DD-RSH-CAM gives Ga at the Si position in β-Si3N4 (remark: this charge state isn't settled) a nearest-neighbour Ga–N distance, charge state +1 of 1.85 angstrom and a gallium displacement from the lattice site in the +1 charge state of 0.09 angstrom.